DFT results

r²SCAN+D3(BJ)-ATM+SOC gives the (101) surface of PdAuAl4 in P4/mmm (13.7 Å film) a computed band gap of 0.00 eV.

DFT-HSE06 predicts that the (11$\bar{2}$0) surface plane of cesium hexafluorobromate(V) in No. 166 (14.4 Å thick) has a computed band gap of 4.78 eV.

WC predicts that a film, in (111) orientation, of GaTi$_{3}$ (≈9 Å thick, Ga → Au substitution at the outermost Ga sites) has a computed band gap of 0.00 eV.

rVV10 gives a sheet of ZrVSe4 in P2/m (2 layers) a computed band gap of 0.00 eV.

DFT-PBEsol gives Ba$_{2}$Se$_{3}$ in No. 2 a computed band gap of 1.19 eV.

DFT-HSE06 gives ordered SrPb$_{2}$O$_{2}$Br$_{1.5}$Cl$_{0.5}$ in No. 1 a computed band gap of 3.37 eV.

HISS predicts that the (110) surface plane of K$_{2}$Pt in No. 225 (10.6 Å thick) has a computed band gap of 2.04 eV.

DFT-PBEsol gives a (010) film of Sc2Ni2Zn (about 8 Å thick (on the ordered crystal's own axes), with Pt for the outermost Ni) a computed band gap of 0.00 eV.

GW (G0W0@PBE) predicts that La4SnPbO10 in P2/m has a computed band gap of 2.25 eV.

DFT-r2SCAN predicts that ordered Sn$_{0.5}$Ge$_{0.5}$O$_{2}$ in No. 109 has a computed band gap of 1.92 eV.

DFT-r2SCAN gives Y2C electride in R-3m a computed band gap of 0.00 eV. Experimentally, it has a band gap of 0 eV (metallic, no gap).

DFT (LDA) predicts that ordered Hf$_{0.75}$Ti$_{0.25}$S$_{1.25}$Se$_{0.75}$ in No. 8 has a computed band gap of 0.28 eV.